Simulation summary

monoclinic MgGa₂Se₃Te (No. 5)
functional: HSE06
V/N: 27.4 Å³ per atom

rhombohedral Zn₂TiSnO₆ (No. 146)
functional: LDA
V/N: 10.5 Å³ per atom

trigonal U₂SbN₂ (11-20) surface (No. 164), 3.8 Å film
functional: r2SCAN
work function: 3.71 eV

monoclinic MgCd₅Te₆ (010) surface (No. 8), 13.7 Å film
functional: vdW-DF2
ionization energy: 5.65 eV

trigonal PdTe₂ (No. 164), Al_{Pd}, 1 in 9
functional: r2SCAN
density of states N(E) averaged over approximately EF ± 0.4 eV: 0.436 states/eV per atom

Co2PdSi2 (P4/mbm), Ge substituting for Si, 1 in 12
functional: MS0
remark: doubtful: it includes the strain energy of another functional's geometry
substitution energy: 0.50 eV

monoclinic PbCd₃S₄ (010) surface (No. 8), 10.5 Å film
functional: PBEsol
ionization energy: 5.39 eV

monoclinic La₂IrRhAu (No. 6)
functional: HSE06
V/N: 23.4 Å³ per atom